Simulation summary

Cu₂Mo₂O₇ (P-1) was studied in optPBE-vdW, where its theoretical electronic band gap equals 0.57 eV.

A nanosheet of GaAlSe₃ (Cmc2₁) (1 layer) was studied in r2SCAN+D3(BJ), where its E_f equals -0.79 eV/atom.

Within WC, La₄YAu₅(1 0 1) (P4/mmm) (14.4 Å film) is found to have a workfunction of 2.66 eV.

Within DFT-PBEsol, Pt₃Au(1 1 0) (Pmmm) (11.4 Å film) is found to have a workfunction of 5.74 eV.

A neutral Ru-on-Zn antisite defect (site 4 of 4) in Ru₂CuZn₉ (P4/mmm) (48-atom cell, from the pure elements) was studied in DFT-r2SCAN, where its defect formation enthalpy ΔHf equals 0.68 eV.

BaCoS₂O₈ (C2/m) was studied in DFT-HSE06, where its optical reflectivity at a wavelength of 589 nm equals 5.058 %, its index of refraction n for 589 nm light equals 1.580, its extinction coefficient at 589 nm equals 0.000, its index of refraction n for 193 nm light equals 1.711 and its extinction coefficient at 193 nm equals 0.014.

Within DFT-HSE06, Fe₂P₂O₇(0 1 0) (C2/m) (4.0 Å film) (remark: doubtful) is found to have an ionization energy of 6.14 eV.

Within DFT-HSE06, Ta substituting for Ca in CaWO4 (C2/c) (1 in 4) is found to have a theoretical widest gap in the density of states around EF of 2.682 eV and a theoretical gap between the highest occupied and lowest unoccupied levels of 0.000 eV.

Ir₂Al₈Ge (C2/m) was studied in mBEEF, where its electronic density of states near the Fermi level (within about 0.4 eV) equals 0.247 states/eV per atom.

ordered Cd₀.₂₅Zn₀.₇₅Te(0 1 0) (Cm) (10.9 Å film) was studied in DFT-PBEsol, where its CBM depth below vacuum equals 3.59 eV.

Within DFT-PBEsol, Pd₂AgSn₄ (R-3m) (remark: without LO-TO splitting) is found to have a maximum zone-center phonon frequency (no LO-TO splitting) of 190 1/cm.

Within DFT-HSE06, HfGeN₂O(0 1 0) (Cc) (12.3 Å film) is found to have a theoretical electronic band gap of 2.98 eV.